{"formula": "β-Ga₂O₃", "sg": "C2/m", "case": "lithium-on-gallium substitution, 4i site, CN = 4 (O), mean d = 1.85 Å", "xc": "hybrid DFT (HSE06)", "remark": "this charge state isn't settled", "shortest Li–O separation, defect charge +3 [Å]": 1.81, "Li displacement from the ideal lattice site, charge state +3 [Å]": 1.53, "shortest Li–O separation, defect charge +2 [Å]": 1.79, "Li displacement from the ideal lattice site, charge state +2 [Å]": 1.26, "shortest Li–O separation, defect charge +1 [Å]": 1.83, "Li displacement from the ideal lattice site, charge state +1 [Å]": 0.18}
{"formula": "cassiterite (SnO₂)", "case": "lithium-on-tin substitution", "xc": "DD-RSH-CAM", "shortest Li–O separation, defect charge -1 [Å]": 2.11, "Li displacement from the ideal lattice site, charge state -1 [Å]": 0.01, "shortest Li–O separation, defect charge -2 [Å]": 2.04, "Li displacement from the ideal lattice site, charge state -2 [Å]": 0.15, "shortest Li–O separation, defect charge -3 [Å]": 2.14, "Li displacement from the ideal lattice site, charge state -3 [Å]": 0.01}
{"formula": "anatase TiO₂", "case": "lithium interstitial", "xc": "DD-RSH-CAM", "shortest Li–O separation, defect charge +1 [Å]": 1.87}
{"formula": "HfO2", "sg": "P42/nmc", "case": "interstitial Li", "xc": "DD-RSH-CAM", "shortest Li–O separation, defect charge +1 [Å]": 1.92}